Calculated properties

At the DFT-r2SCAN level, DyCo₆Ge₆ in P6/mmm shows a volume of 13.3 Å³ per atom.
According to DFT-r2SCAN, La₂PtCu₄Ge₃ in P4̄m2 has a volume of 18.1 Å³ per atom.
At the DFT-r2SCAN level, Ca₂PdCu₄Ga₃ in P4̄m2 shows a volume of 17.3 Å³ per atom.
At the DFT-r2SCAN level, SrVNiAs₂ in I4̄m2 shows a volume of 19.8 Å³ per atom.